Simulation summary

one additional He atom incorporated in an amorphous Ru50Ta50 matrix (average over simulation cells) was studied in r2SCAN meta-GGA (remark: not checked against measurements; a site's energy may be too low, if the glass itself settled; a learned potential made the glass), where its zero-point correction to the solution energy at the most stable site (from He gas) equals 0.09 eV and its zero-point shift in the diffusion activation energy equals -0.02 eV.
an extra N atom in amorphous TaC (mean over cells) was studied in r2SCAN meta-GGA (remark: not checked against measurements; the glass itself settled at a site, which makes this unsure; a cell of the glass isn't fully settled; a most stable site has a host atom moved to another place, and a lower one may have been missed; a site's energy may be too low, if the glass itself settled; a learned potential made the glass), where its zero-point energy correction to E_sol at the most stable site, N2(g) reference equals 0.02 eV.